wurtzite aluminium nitride in P6$_{3}$mc, No. 186, vacant nitrogen site neighboring a substitutional gallium impurity at the aluminum site (Va$_\text{N}$–Ga$_\text{Al}$), charge +2, spin 1/2, about Cs symmetry, nucleus: Al with 4 N at 1.88 to 1.89 Å, 3.13 Å from the atom with the most spin; DD-PBE0 on HSE06 geometries (remark: the isotropic part lacks core polarization); isotropic hyperfine parameter a for ²⁷Al 10.9 MHz; axial part b of the aluminum-27 hyperfine interaction (A∥ = A$_{iso}$ + 2b) 0.41 MHz